Calculated properties

formula; case; theory; remark; result
breaking of the Si-O bond in a cluster model of SiGe, Si(GeH3)3-OH, by HF with H3O⁺ participation in the aqueous phase; 3 further explicit waters, etchant at 1 mol/L, its parts already together, associative path; ωB97M-V/SMD//B3LYP-D4; "this method missed its lab check; the change with temperature is unreliable; rough, as its top isn't a saddle"; "Gibbs energy of activation at 80 °C taken as the largest increase from the reactants or any preceding minimum 48.1 kJ mol⁻¹; log10 k (Eyring, per bond, k in s⁻¹, 80 °C, 1 M preassociated etchant) 5.8"
the aqueous cleavage of the P-O bond of PO(OH)2-OPO(OH)2 (a cluster model of phosphosilicate glass) by F⁻; 3 further explicit waters, etchant at 1 mol/L, associative path; ωB97M-V/SMD//B3LYP-D4; "this method missed its lab check; the change with temperature is unreliable"; "Gibbs energy of activation at 80 °C taken as the largest increase from the reactants or any preceding minimum 88.3 kJ mol⁻¹; lg(k/s⁻¹) per bond from Eyring theory at 80 °C and c(etchant) = 1 mol/L -0.2"
OH⁻ attack on a Si(OH)F2-OSiH3 cluster representing SiO2 with Si–O bond rupture in aqueous medium; 6 further explicit waters, etchant at 1 mol/L, associative path; ωB97M-V/SMD//B3LYP-D4; "this method missed its lab check; the change with temperature is unreliable"; "Gibbs energy of activation at 80 °C taken as the largest increase from the reactants or any preceding minimum 66.2 kJ mol⁻¹; lg(k/s⁻¹) per bond from Eyring theory at 80 °C and c(etchant) = 1 mol/L 3.1"
aqueous cleavage of the Si-Si bond of SiH(OSiH3)(SiH3)-SiH3 (a cluster model of silicon's native oxide) by HF with H3O⁺; 3 further explicit waters, etchant at 1 mol/L, its parts already together, direct path with no adduct; ωB97M-V/SMD//B3LYP-D4; "this method missed its lab check; the change with temperature is unreliable"; "Gibbs energy of activation at 80 °C taken as the largest increase from the reactants or any preceding minimum 137.9 kJ mol⁻¹; log10 k (Eyring, per bond, k in s⁻¹, 80 °C, 1 M preassociated etchant) -7.5"
the aqueous cleavage of the Si-N bond of SiF3-N(SiH3)2 (a cluster model of silicon nitride) by water (helped by acetic acid); 3 further explicit waters, etchant at 1 mol/L, associative path; ωB97M-V/SMD//B3LYP-D4; "this method missed its lab check; the change with temperature is unreliable; ωB97M-V's Si-N barriers are far below those from measured etch rates"; "Gibbs energy of activation at 80 °C taken as the largest increase from the reactants or any preceding minimum 46.3 kJ mol⁻¹; lg(k/s⁻¹) per bond from Eyring theory at 80 °C and c(etchant) = 1 mol/L 6.0"
Al–As bond scission in Al(OH)2(H2O)-AsH2, a molecular model of AlAs, via acidic hydrolysis with H3O⁺ in water; 3 further explicit waters, etchant at 1 mol/L, hydrolysis; ωB97M-V/SMD//B3LYP-D4; "this method missed its lab check; the change with temperature is unreliable; the metal has fewer neighbors than in many solids, so may react far more easily than its film; the metal may hold too few waters; ωB97M-V's barriers on metals are below measured ones"; "Gibbs energy of activation at 80 °C taken as the largest increase from the reactants or any preceding minimum 43.3 kJ mol⁻¹; lg(k/s⁻¹) per bond from Eyring theory at 80 °C and c(etchant) = 1 mol/L 6.5; Gibbs energy of activation at 160 °C taken as the largest increase from the reactants or any preceding minimum 59.7 kJ mol⁻¹; lg(k/s⁻¹) per bond from Eyring theory at 160 °C and c(etchant) = 1 mol/L 5.8"
Mo–O bond cleavage in MoO2(OH)-OMoO2OH (a cluster model of MoO3) by NH3 in aqueous solution; 3 further explicit waters, etchant at 1 mol/L, a path on which the metal first binds the new group; ωB97M-V/SMD//B3LYP-D4; "this method missed its lab check; the change with temperature is unreliable; B3LYP-D4 and ωB97M-V disagree, so the saddle may be misplaced; the metal has fewer neighbors than in many solids, so may react far more easily than its film; the metal may hold too few waters; ωB97M-V's barriers on metals are below measured ones; forms with a further bridge, which can be much lower, were left out"; "Gibbs energy of activation at 80 °C taken as the largest increase from the reactants or any preceding minimum 55.2 kJ mol⁻¹; lg(k/s⁻¹) per bond from Eyring theory at 80 °C and c(etchant) = 1 mol/L 4.7"
Si-Si bond scission of the silicon model cluster SiF3-SiF3 by F⁻ in water; 3 further explicit waters, etchant at 1 mol/L, associative path; ωB97M-V/SMD//B3LYP-D4; "this method missed its lab check; the change with temperature is unreliable"; "Gibbs energy of activation at 80 °C taken as the largest increase from the reactants or any preceding minimum 43.8 kJ mol⁻¹; lg(k/s⁻¹) per bond from Eyring theory at 80 °C and c(etchant) = 1 mol/L 6.4"
aqueous H2O2/F⁻ oxidation of the edge SiHF-Si bond on an H-terminated Si10 cage representing Si(100); 3 further explicit waters, etchant at 1 mol/L, its parts already together, multistep oxidation; ωB97M-V/SMD//B3LYP-D4; "this method missed its lab check; the change with temperature is unreliable; B3LYP-D4 and ωB97M-V disagree, so the saddle may be misplaced"; "largest free energy barrier at 80 °C measured from the reactants or any preceding on- or off-pathway minimum 73.9 kJ mol⁻¹; log10 k (Eyring, per bond, k in s⁻¹, 80 °C, 1 M preassociated etchant) 1.9"
hydrolytic Si–N scission by the acid H3O⁺(aq) in a Si(OH)3-NHSiH3 cluster representing silicon nitride; 4 further explicit waters, etchant at 1 mol/L, associative path; ωB97M-V/SMD//B3LYP-D4; "this method missed its lab check; the change with temperature is unreliable; ωB97M-V's Si-N barriers are far below those from measured etch rates"; "Gibbs energy of activation at 80 °C taken as the largest increase from the reactants or any preceding minimum 45.5 kJ mol⁻¹; lg(k/s⁻¹) per bond from Eyring theory at 80 °C and c(etchant) = 1 mol/L 6.1; Gibbs energy of activation at 160 °C taken as the largest increase from the reactants or any preceding minimum 63.0 kJ mol⁻¹; lg(k/s⁻¹) per bond from Eyring theory at 160 °C and c(etchant) = 1 mol/L 5.4"
the aqueous cleavage of the Si-O bond of Si(CH3)(OH)2-OH (a cluster model of a low-k organosilicate) by OH⁻; 3 further explicit waters, etchant at 1 mol/L, associative path; ωB97M-V/SMD//B3LYP-D4; "this method missed its lab check; the change with temperature is unreliable"; "Gibbs energy of activation at 80 °C taken as the largest increase from the reactants or any preceding minimum 59.9 kJ mol⁻¹; lg(k/s⁻¹) per bond from Eyring theory at 80 °C and c(etchant) = 1 mol/L 4.0"
aqueous wet-etch step in which HF breaks the Si-Br bond of Si(SiH3)3-Br (a cluster model for silicon previously etched with a halogen); 4 further explicit waters, etchant at 1 mol/L, associative path; ωB97M-V/SMD//B3LYP-D4; "this method missed its lab check; the change with temperature is unreliable; rough, as its top isn't a saddle"; "Gibbs energy of activation at 80 °C taken as the largest increase from the reactants or any preceding minimum 39.5 kJ mol⁻¹; lg(k/s⁻¹) per bond from Eyring theory at 80 °C and c(etchant) = 1 mol/L 7.0"
the aqueous cleavage of the Ge-Ge bond of Ge(GeH3)(OH)2-GeH3 (a cluster model of germanium) by HF; 2 further explicit waters, etchant at 1 mol/L, direct path with no adduct; ωB97M-V/SMD//B3LYP-D4; "this method missed its lab check; the change with temperature is unreliable; ωB97M-V's barriers for Ge and SiGe are far above those from measured etch rates"; "Gibbs energy of activation at 80 °C taken as the largest increase from the reactants or any preceding minimum 147.6 kJ mol⁻¹; lg(k/s⁻¹) per bond from Eyring theory at 80 °C and c(etchant) = 1 mol/L -9.0"
aqueous cleavage of the Ge-O bond of GeH2(GeH3)-OH (a cluster model of germanium) by water; 3 further explicit waters, in pure water, associative path; ωB97M-V/SMD//B3LYP-D4; "this method missed its lab check; the change with temperature is unreliable"; "Gibbs energy of activation at 80 °C taken as the largest increase from the reactants or any preceding minimum 110.3 kJ mol⁻¹; per-bond log10 TST rate (rate in s⁻¹) in water alone at T = 80 °C -3.4; Gibbs energy of activation at 160 °C taken as the largest increase from the reactants or any preceding minimum 122.8 kJ mol⁻¹; per-bond log10 TST rate (rate in s⁻¹) in water alone at T = 160 °C -1.8"
the aqueous cleavage of the Si-H bond of SiH2(GeH3)-H (a cluster model of SiGe) by HF with H3O⁺; 3 further explicit waters, etchant at 1 mol/L, its parts already together, direct path with no adduct; ωB97M-V/SMD//B3LYP-D4; "this method missed its lab check; the change with temperature is unreliable"; "Gibbs energy of activation at 80 °C taken as the largest increase from the reactants or any preceding minimum 107.5 kJ mol⁻¹; log10 k (Eyring, per bond, k in s⁻¹, 80 °C, 1 M preassociated etchant) -3.0"
breaking of the Ge-Si bond in a cluster model of SiGe, GeH(SiH3)2-SiH3, by HF with H3O⁺ participation in the aqueous phase; 3 further explicit waters, etchant at 1 mol/L, its parts already together, dissociative path; ωB97M-V/SMD//B3LYP-D4; "this method missed its lab check; the change with temperature is unreliable; ωB97M-V's barriers for Ge and SiGe are far above those from measured etch rates"; "Gibbs energy of activation at 80 °C taken as the largest increase from the reactants or any preceding minimum 197.4 kJ mol⁻¹; log10 k (Eyring, per bond, k in s⁻¹, 80 °C, 1 M preassociated etchant) -16.3"
the aqueous cleavage of the Si-Si bond of Si(OH)3-Si(SiH3)(GeH3)2 (a cluster model of SiGe) by HF2⁻; 3 further explicit waters, etchant at 1 mol/L, associative path; ωB97M-V/SMD//B3LYP-D4; "this method missed its lab check; the change with temperature is unreliable"; "Gibbs energy of activation at 80 °C taken as the largest increase from the reactants or any preceding minimum 63.7 kJ mol⁻¹; lg(k/s⁻¹) per bond from Eyring theory at 80 °C and c(etchant) = 1 mol/L 3.4"
aqueous wet-etch step in which HF breaks the Si-Cl bond of Si(SiH3)3-Cl (a cluster model for silicon previously etched with a halogen); 6 further explicit waters, etchant at 1 mol/L, associative path; ωB97M-V/SMD//B3LYP-D4; "this method missed its lab check; the change with temperature is unreliable; rough, as its top isn't a saddle"; "Gibbs energy of activation at 80 °C taken as the largest increase from the reactants or any preceding minimum 40.4 kJ mol⁻¹; lg(k/s⁻¹) per bond from Eyring theory at 80 °C and c(etchant) = 1 mol/L 6.9"
aqueous cleavage of the Si-O bond of Si(OH)2-O in the ring Si(OH)2O(SiH2O)3 (a cluster model of SiO2) by HF2⁻ with NH4⁺; 3 further explicit waters, etchant at 1 mol/L, its parts already together, associative path; ωB97M-V/SMD//B3LYP-D4; "this method missed its lab check; the change with temperature is unreliable"; "Gibbs energy of activation at 80 °C taken as the largest increase from the reactants or any preceding minimum 55.5 kJ mol⁻¹; log10 k (Eyring, per bond, k in s⁻¹, 80 °C, 1 M preassociated etchant) 4.7"